Formula, Method, Refractive index difference n_e − n_o
half-Heusler IrNbSn, AK13, 0.000